We ran DFT (PBE) on ordered CaW0.5Mo0.5O4 (C2) (remark: doubtful) and found that its electron effective mass is 4.23 mₑ.